Simulation summary

[DD-RSH-CAM] Mg₃Cd₂HgS₆ (Cm), Cu-on-Cd substitution (Cu_Cd) (site 2 of 2), 1 in 6: net spin magnetic moment per cell = 1 μ_B, largest on-site spin moment = 0.875 μ_B
[PBEsol+SOC] rocksalt InAs: N(E) within ~0.4 eV of E_F = 0.520 states/eV per atom
[DFT-r2SCAN] ordered TiCuAl₅.₇₅Ga₀.₂₅ (Fmmm): N(E) within ~0.4 eV of E_F = 0.328 states/eV per atom
[DFT-r2SCAN] Hf₅NbN₆ (R32): N(E) within ~0.4 eV of E_F = 0.273 states/eV per atom
[PET-OMat-S (machine-learned potential)] ordered AuCuAl₀.₅In₁.₅Te₄ (C2): G_H = 16.78 GPa, Young's modulus E in the Hill approximation = 44.62 GPa, frequency of the highest optical mode at Γ in the computed cell = 276.0 cm^-1, ΔH_mix relative to AuCuIn₂Te₄ (I4̄) and AuCuAl₂Te₄ (I4̄) = 5.242 meV/atom, ν_H = 0.329, longitudinal wave speed c_L in a polycrystal = 3.257 km s⁻¹
[DFT-r2SCAN] LaAuOS (Cmme), neutral O vacancy, 32-atom cell, from the pure elements: ΔE_f = 6.50 eV
[DFT-PBEsol] Li₂HgSnS₃Te (Cm): mean atomic volume = 24.4 Å^3/atom
[AM05] LiLaGe2 (Pnma), (001) surface, 21.5 Å film: work function φ = 3.04 eV
[DFT-HSE06] TiPdIn, (10-10) film, about 8 Å thick, with Ga for the outermost In: computed E_g = 0.00 eV
[DFT-r2SCAN] CaYRh₂ (P4/mmm), neutral Rh vacancy defect (Vac_Rh), 32-atom cell: N(E) within ~0.4 eV of E_F = 0.404 states/eV per atom
[PBEsol+DMFT] Heusler MnPd₂In (1 1 0) surface, 6.7 Å film: largest long-lived d-shell local moment in the paramagnetic state = 4.094 μ_B, largest unscreened (instantaneous) d-shell local moment = 4.169 μ_B
[DFT-HSE06] ordered Hg₀.₅Zn₀.₅Se₀.₇₅Te₀.₂₅ (P4̄m2), Mg-on-Zn substitution (Mg_Zn), 1 in 8: computed largest energy gap near the Fermi level = 0.610 eV, computed highest occupied to lowest unoccupied eigenvalue gap = 0.610 eV